DFT results

Formula & Space group & System & Method & Net moment [μB per atom] \\
\hline
FePt2Ni & P4/mmm & +4.5% shear strain between [110] and [001] & r2SCAN & 1.28 \\